DFT results

Ge, pair made of a single vacancy and a substitutional P impurity, at the measured lattice, charge -1, atom: P with 3 Ge at 2.38 Å, part of the defect
functional: HSE06 ΔSCF on r2SCAN geometries
remark: such values missed their lab check, which had only other elements; the ground state's spin is unsure; one k-point can split like atoms by about 0.3 eV
P 2p BE shift referenced to the phosphorus-on-germanium defect with charge +1: -1.30 eV